Computed values

When RbAuO2 (Cmcm) is calculated with HSE06@PBE, the calculated minimum direct energy gap is 3.836 eV.